| Formula | System | Theory | Remark | Result |
|---|---|---|---|---|
| clean Ru(0001) surface | C atom (bonded to H and 2 C, and to Ru of the surface; C-C 1.44 to 1.45 Å, C-surface Ru 2.42 Å) of intact adsorbed Mo(C6H6)2, coverage 0.99 per nm² | PBEsol ΔSCF on r²SCAN+rVV10 geometries | not checked against measurements; partly dissociated, with a bond stretched by over 18%; at best metastable, as a reacted form is lower | core-level C 1s binding-energy shift (relative to C bonded to H, 2 C and Mo in gaseous Mo(C6H6)2, after adding the adsorbate-free surface's work function) -0.29 eV |
| thermal ALD of Pt on Pt(111) from Pt(CH3)2(CO)2, then O2 | doses: 10 Pa for 2 s then 100 Pa for 10 s, with 5 s purges | a mean-field microkinetic model on r²SCAN+rVV10//rev-vdW-DF2 (worse than guessing on published processes) | this model missed its lab check; the model has no sink for the precursor's carbon, so any that stays limits growth; saturation is unsure, as dense layers rebuild the surface; no growth of Pt, with solid C favoured; that may be false, as this functional puts deposition too far uphill | net Pt growth per cycle (100 °C) 0.020 atoms/nm² |
| amorphous Si3N4 with one added Cr atom | mean over cells' lowest sites | PBEsol on r²SCAN geometries | not checked against measurements; a learned potential made the glass; the guest binds to a flaw of the glass in some cells | transition level above valence band (+3/+2) 0.50 eV; transition level above valence band (+2/0) 1.20 eV |
| the reaction CH3C(CH)OH* → CH3C(C)OH* + H* on Ir(100) | - | RPBE//rev-vdW-DF2 | not checked against measurements | reaction energy (each species adsorbed separately) -0.70 eV |